amorphous InGaZnO_x (In/Ga/Zn molar ratio 3/1/2), Ga atom (bonded to 4 O at 1.84 to 1.91 Å), undefected host, quenched structure no. 3
functional: HSE06 on r2SCAN geometries
remark: such values missed their lab check; a learned potential made the glass; the sign means little, as η is near 1
C_Q(⁷¹Ga): -15.4 MHz

amorphous InGaZnO_x (In/Ga/Zn molar ratio 5/1/6), Ga atom (bonded to 4 O; 3.91 Å from the defect) at an O vacancy holding two H (charge 0; as two H on metals; the missing O was bonded to 1 In and 3 Zn; nearest metals Zn at 1.9 Å, Zn at 1.9 Å, In at 2.1 Å, Zn at 2.2 Å and In at 3.6 Å)
functional: LAK on r2SCAN geometries
remark: such values missed their lab check; a learned potential made the glass
C_Q(⁷¹Ga): -20.3 MHz

melt-quenched amorphous InGaZnO4 (quench rate 270 K/ps), Ga atom (bonded to 4 O; 3.68 Å from the defect) at an O vacancy holding one H (charge +1; as H on metal; the missing O was bonded to 2 In and 1 Ga; nearest metals Ga at 1.5 Å, In at 2.2 Å, In at 2.7 Å, Ga at 3.5 Å and Ga at 3.6 Å)
functional: r²SCAN
remark: such values missed their lab check; a learned potential made the glass; the sign means little, as η is near 1
C_Q(⁷¹Ga): -14.6 MHz
asymmetry η_Q of the quadrupole coupling tensor: 0.98

amorphous InGaZnO_x (In/Ga/Zn molar ratio 1/3/2), Ga atom (bonded to 4 O; 3.06 Å from the defect) at interstitial H (charge -1; as H on metal; nearest metals Ga at 1.5 Å, Zn at 2.6 Å, Ga at 3.0 Å, Ga at 3.0 Å and Ga at 3.1 Å)
functional: LAK on r2SCAN geometries
remark: such values missed their lab check; a learned potential made the glass; usually not the lowest form at this charge
C_Q(⁷¹Ga): 18.2 MHz

amorphous InGaZnO_x (In/Ga/Zn molar ratio 1/2/1), Ga atom (bonded to 5 O; to 4 O without the defect; 2.86 Å from the defect) at an O vacancy (charge 0; the missing O was bonded to 1 In and 2 Ga; nearest metals In at 1.6 Å, Ga at 1.7 Å, Ga at 2.9 Å, In at 3.1 Å and Zn at 3.4 Å)
functional: LAK on r2SCAN geometries
remark: such values missed their lab check; a learned potential made the glass; includes a lasting rearrangement of the glass
C_Q(⁷¹Ga): 22.2 MHz

amorphous indium gallium oxide with an atomic In:Ga ratio of 2:1, Ga atom (bonded to 5 O at 1.87 to 1.96 Å), undefected host, quenched structure no. 1
functional: LAK on r2SCAN geometries
remark: such values missed their lab check; a learned potential made the glass
C_Q(⁷¹Ga): 12.3 MHz

amorphous Ga2O3, Ga atom (bonded to 5 O; 3.79 Å from the defect) at an O vacancy holding one H (charge -1; as H on metal; the missing O was bonded to 3 Ga; nearest metals Ga at 1.6 Å, Ga at 1.9 Å, Ga at 2.4 Å, Ga at 3.2 Å and Ga at 3.5 Å)
functional: r²SCAN
remark: such values missed their lab check; a learned potential made the glass; metals trap two of the electrons, and in HSE06 such forms are almost never as stable as charge +1
C_Q(⁷¹Ga): 28.7 MHz
asymmetry η_Q of the quadrupole coupling tensor: 0.33

amorphous InGaZnO_x (In/Ga/Zn molar ratio 1/1/2), Ga atom (with a share of the trapped electrons; neighbours O at 1.85, 1.90 and 1.93 Å; nearest metal Ga at 2.47 Å; 1.4 Å from the defect) at an O vacancy (charge 0; the missing O was bonded to 2 Ga and 1 Zn; nearest metals Ga at 1.4 Å, Ga at 1.4 Å, Zn at 2.1 Å, In at 3.1 Å and Zn at 3.2 Å)
functional: HSE06 on r2SCAN geometries
remark: such values missed their lab check; a learned potential made the glass
C_Q(⁷¹Ga): -20.0 MHz
asymmetry η_Q of the quadrupole coupling tensor: 0.30

amorphous gallium zinc oxide with an atomic Ga:Zn ratio of 1:2, Ga atom (bonded to 4 O; to 5 O without the defect; 3.38 Å from the defect) at an O vacancy holding two H (charge 0; as two H on metals; the missing O was bonded to 2 Ga and 1 Zn; nearest metals Ga at 1.8 Å, Zn at 2.0 Å, Zn at 2.5 Å, Zn at 2.6 Å and Zn at 3.5 Å)
functional: r²SCAN
remark: such values missed their lab check; a learned potential made the glass; includes a lasting rearrangement of the glass
C_Q(⁷¹Ga): -6.3 MHz
asymmetry η_Q of the quadrupole coupling tensor: 0.72

amorphous InGaZnO_x (In/Ga/Zn molar ratio 2/1/1), Ga atom (with a share of the trapped electrons; neighbours O at 1.88, 1.92 and 1.99 Å; nearest metal Zn at 2.55 Å; 1.58 Å from the defect) at an O vacancy holding one H (charge -1; as H on metal; the missing O was bonded to 1 Ga and 2 Zn; nearest metals Zn at 1.6 Å, Ga at 1.6 Å, Zn at 2.2 Å, Zn at 2.6 Å and In at 3.3 Å)
functional: LAK on r2SCAN geometries
remark: such values missed their lab check; a learned potential made the glass; the structure isn't a minimum in HSE06; it may ionize in a larger cell; metals trap two of the electrons, and in HSE06 such forms are almost never as stable as charge +1
C_Q(⁷¹Ga): -20.8 MHz
asymmetry η_Q of the quadrupole coupling tensor: 0.77

amorphous In-Ga-Zn oxide (In:Ga:Zn = 3:1:1), Ga atom (bonded to 5 O; 3.97 Å from the defect) at interstitial H (charge -1; as H on metal; nearest metals In at 1.8 Å, In at 2.2 Å, Ga at 2.9 Å, In at 3.0 Å and Zn at 3.7 Å)
functional: LAK on r2SCAN geometries
remark: such values missed their lab check; a learned potential made the glass; usually not the lowest form at this charge; includes a lasting rearrangement of the glass
C_Q(⁷¹Ga): 15.9 MHz

amorphous indium gallium oxide with an atomic In:Ga ratio of 1:5, Ga atom (bonded to 4 O; 3.45 Å from the defect) at interstitial H (charge -1; as a hydroxyl; nearest metals Ga at 2.5 Å, In at 2.5 Å, Ga at 2.5 Å, Ga at 2.8 Å and In at 2.9 Å)
functional: r²SCAN
remark: such values missed their lab check; a learned potential made the glass; metals trap two of the electrons, and in HSE06 such forms are almost never as stable as charge +1
C_Q(⁷¹Ga): 15.3 MHz
asymmetry η_Q of the quadrupole coupling tensor: 0.70

amorphous indium gallium oxide with an atomic In:Ga ratio of 1:2, Ga atom (bonded to 4 O at 1.85 to 1.91 Å), undefected host, quenched structure no. 1
functional: LAK on r2SCAN geometries
remark: such values missed their lab check; a learned potential made the glass
C_Q(⁷¹Ga): 14.7 MHz

amorphous InGaZnO_x (In/Ga/Zn molar ratio 3/2/1), Ga atom (bonded to 4 O; 3.84 Å from the defect) at an O vacancy (charge +2; the missing O was bonded to 4 In; nearest metals In at 2.4 Å, In at 2.6 Å, In at 2.6 Å, In at 2.7 Å and Ga at 3.8 Å)
functional: LAK on r2SCAN geometries
remark: such values missed their lab check; a learned potential made the glass
C_Q(⁷¹Ga): -13.7 MHz

amorphous In-Ga-Zn oxide (In:Ga:Zn = 1:4:1), Ga atom (bonded to 4 O; 3.37 Å from the defect) at an O vacancy holding one H (charge -1; as H on metal; the missing O was bonded to 3 Ga; nearest metals Ga at 1.5 Å, Ga at 1.6 Å, Ga at 2.1 Å, Ga at 2.7 Å and Ga at 3.4 Å)
functional: r²SCAN
remark: such values missed their lab check; a learned potential made the glass; metals trap two of the electrons, and in HSE06 such forms are almost never as stable as charge +1
C_Q(⁷¹Ga): -17.6 MHz
asymmetry η_Q of the quadrupole coupling tensor: 0.35

amorphous gallium zinc oxide with an atomic Ga:Zn ratio of 2:1, Ga atom (bonded to 4 O; 2.36 Å from the defect) at an O vacancy holding one H (charge -1; as H on metal; the missing O was bonded to 3 Ga; nearest metals Ga at 1.8 Å, Ga at 2.4 Å, Ga at 2.5 Å, Ga at 2.6 Å and Zn at 3.0 Å)
functional: HSE06 on r2SCAN geometries
remark: such values missed their lab check; a learned potential made the glass; metals trap two of the electrons, and in HSE06 such forms are almost never as stable as charge +1
C_Q(⁷¹Ga): 28.1 MHz

amorphous indium gallium oxide with an atomic In:Ga ratio of 1:1, Ga atom (bonded to 5 O at 1.84 to 2.18 Å), undefected host, quenched structure no. 1
functional: LAK on r2SCAN geometries
remark: such values missed their lab check; a learned potential made the glass
C_Q(⁷¹Ga): -15.5 MHz

amorphous indium gallium oxide with an atomic In:Ga ratio of 3:1, Ga atom (neighbours O at 1.85, 1.86 and 1.92 Å; H at 1.57 Å; nearest metal In at 3.15 Å; 1.57 Å from the defect) at an O vacancy holding one H (charge +1; as H on metal; the missing O was bonded to 2 In and 1 Ga; nearest metals Ga at 1.8 Å, In at 2.6 Å, In at 2.6 Å, Ga at 2.9 Å and In at 3.6 Å)
functional: HSE06 on r2SCAN geometries
remark: such values missed their lab check; a learned potential made the glass
C_Q(⁷¹Ga): -20.1 MHz
asymmetry η_Q of the quadrupole coupling tensor: 0.85

amorphous InGaZnO_x (In/Ga/Zn molar ratio 2/2/1), Ga atom (bonded to 4 O; 3.42 Å from the defect) at interstitial H (charge +1; as a hydroxyl; nearest metals Zn at 2.4 Å, In at 2.4 Å, Zn at 2.6 Å, Ga at 2.7 Å and Zn at 2.9 Å)
functional: r²SCAN
remark: such values missed their lab check; a learned potential made the glass
C_Q(⁷¹Ga): 30.8 MHz
asymmetry η_Q of the quadrupole coupling tensor: 0.67